Computed values

r²SCAN gives TiWCP [#160] (ε_biax = +3.6% in the (10-10) plane) a calculated VBM–CBM gap of 0.00 eV.

DFT-LDA predicts that Cd2SeTe [P3m1] (+1.5% biaxial strain in the (0001) plane) has a calculated VBM–CBM gap of 0.00 eV.